DFT (r2SCAN) gives the complex formed by a C substitutional on O and a C substitutional on O in polar orthorhombic HfO2 (space group No. 29) (charge 0, at a 4-fold site of O, C1 symmetry, local vibrational mode: the highest of 2, mainly a stretch of C-C) a share of the mode's kinetic energy (on one of the defect's two C) of 0.51 and a share of the mode's kinetic energy (on the other of the defect's two C) of 0.48.

DFT (r2SCAN) predicts that the complex formed by a C substitutional on As and an interstitial Li atom in AsGa (charge 0, C3v symmetry, local vibrational mode: the 2nd highest of 4, 2-fold degenerate) has a share of the mode's kinetic energy (on the defect's C) of 0.94.

DFT (r2SCAN) gives the complex formed by an O substitutional on P and an O substitutional on P in InP (charge 0, C2v symmetry, local vibrational mode: the 5th highest of 5, shared by the defect's O and O, in a phonon gap) a share of the mode's kinetic energy (on the other of the defect's two O) of 0.44, a share of the mode's kinetic energy (on one of the defect's two O) of 0.37, a share of the mode's kinetic energy (on an In 2.23 Å from the defect's O, the highest in share of 4 such) of 0.02, a share of the mode's kinetic energy (on an In 2.23 Å from the defect's O, the 2nd highest in share of 4 such) of 0.02, a share of the mode's kinetic energy (on an In 2.23 Å from the defect's O, the 3rd highest in share of 4 such) of 0.02 and a share of the mode's kinetic energy (on an In 2.23 Å from the defect's O, the 4th highest in share of 4 such) of 0.02.

DFT (r2SCAN) predicts that the complex formed by As at a substitutional site and the C self-interstitial in cubic C (space group No. 227) (charge -1, Cs symmetry, local vibrational mode: the highest of 5 found about its light atoms, mainly a stretch of C-C) (remark: the defect has a further local mode, which wasn't calculated) has a share of the mode's kinetic energy (on the defect's C) of 0.59, a share of the mode's kinetic energy (on a C 1.33 Å from the defect's C) of 0.34, a share of the mode's kinetic energy (on a C 1.38 Å from the defect's C) of 0.07 and an angle of the motion from a ⟨111⟩ direction (for the defect's C) of 26 degrees.

DFT (r2SCAN) predicts that the complex formed by a N substitutional on S and a Ta substitutional on W in 2H-S2W (space group No. 194) (2H polytype, at the measured lattice, charge 0, Cs symmetry, local vibrational mode: the 3rd highest of 4) has a share of the mode's kinetic energy (on the defect's N) of 0.96 and an angle of the motion from the c axis (for the defect's N) of 89 degrees.

DFT (r2SCAN) predicts that the complex formed by a Li substitutional on Ga and a Si substitutional on Ga in GaN (charge 0, Cs symmetry, local vibrational mode: the 8th highest of 11, mostly of atoms other than the defect's Si and Li, in a phonon gap) has a share of the mode's kinetic energy (on an N 2.29 Å from the defect's Li) of 0.65, a share of the mode's kinetic energy (on a nearby Ga) of 0.06 and a share of the mode's kinetic energy (on the defect's Si) of 0.03.

DFT (r2SCAN) gives the complex formed by a B substitutional on Si and a C antisite on the Si site in 3C-CSi (space group No. 216) (3C polytype, charge 0, Cs symmetry, local vibrational mode: the 3rd highest of 6, mostly of atoms other than the defect's C and B, in a phonon gap) a share of the mode's kinetic energy (on a C 1.65 Å from the defect's B, the highest in share of 3 such) of 0.30, a share of the mode's kinetic energy (on a C 1.65 Å from the defect's B, the 2nd highest in share of 3 such) of 0.16, a share of the mode's kinetic energy (on a C 1.68 Å from the defect's C, the higher in share of 2 such) of 0.07, a share of the mode's kinetic energy (on a C 1.68 Å from the defect's C, the lower in share of 2 such) of 0.05, a share of the mode's kinetic energy (on a nearby C) of 0.05 and a share of the mode's kinetic energy (on the defect's B) of 0.04.

DFT (r2SCAN) gives the complex formed by a Si substitutional on Ga and a Si substitutional on Ga in GaP (charge +1, C2v symmetry, local vibrational mode: the 3rd highest of 6, shared by the defect's Si and Si) a share of the mode's kinetic energy (on one of the defect's two Si) of 0.28, a share of the mode's kinetic energy (on the other of the defect's two Si) of 0.27, a share of the mode's kinetic energy (on a P 2.28 Å from the defect's Si, the highest in share of 4 such) of 0.08, a share of the mode's kinetic energy (on a P 2.28 Å from the defect's Si, the 2nd highest in share of 4 such) of 0.08, a share of the mode's kinetic energy (on a P 2.32 Å from the defect's Si) of 0.06 and a share of the mode's kinetic energy (on a P 2.29 Å from the defect's Si, the higher in share of 2 such) of 0.05.